amorphous In-Zn oxide (In:Zn = 1:1), In atom (bonded to 6 O; 2.58 Å from the defect) at an O vacancy holding two H (charge +2; as one H on metal and a hydroxyl; the missing O was bonded to 2 In and 1 Zn; nearest metals Zn at 1.9 Å, In at 2.0 Å, In at 2.3 Å, In at 3.2 Å and In at 3.4 Å) | HSE06 on r2SCAN geometries (remark: such values missed their lab check, which had only other elements; a learned potential made the glass) | ¹¹⁵In NMR quadrupolar coupling parameter C_Q -136 MHz
SiF3* → SiF2* + F* on Ir(111) | RPBE//rev-vdW-DF2 (remark: not checked against measurements) | reaction energy at infinite separation of the adsorbed species 1.20 eV
(001)-oriented ferroelectric KNbO3 film (P4mm) sandwiched between short-circuited nickel-terminated NiAl(001) electrodes, 17 cation planes thick, ending in NbO2, CsCl-type NiAl strained to fit the film, abrupt single-domain model | PBEsol with a finer k-mesh on r2SCAN+rVV10 geometries (remark: the same calculation in HSE06 missed its lab check; sensitive to the k-mesh; carriers spilled into the film in r2SCAN+rVV10, so barriers and fields reflect a pinned band edge, not the interface) | electron SBH at the interface on the tail side of the polarization vector -0.01 eV | conduction-band offset from the electrode Fermi level (P toward the interface) -0.34 eV | EF − EV at the interface that the polarisation points away from 1.56 eV | hole SBH at the interface on the head side of the polarization vector 1.89 eV
orthorhombic RhSi (rhodium silicide) in Pnma | RPBE on rescaled r2SCAN geometries (remark: not checked against measurements) | area-normalized bulk ballistic conductance G_bal/A along [010] at 300 K 0.365 ×10¹⁵ S/m²